Calculated properties

Calculations on Ca3PaNp2N6 (C2/m) with DFT (r2SCAN) yield a states at Fermi level with spin-orbit coupling of 0.20 per eV per atom.

With DFT (r2SCAN), we obtain for Ti4WIr5 (P4/mmm) a states at Fermi level with spin-orbit coupling of 0.81 per eV per atom and a cohesive energy with spin-orbit coupling of 6.58 eV/atom.

Calculations on La2PdI2 (R-3m) with r2SCAN+rVV10 yield a states at Fermi level with spin-orbit coupling of 0.19 per eV per atom.

Calculations on Pd2PtAs (Cmcm) with DFT (r2SCAN) yield a states at Fermi level with spin-orbit coupling of 0.37 per eV per atom.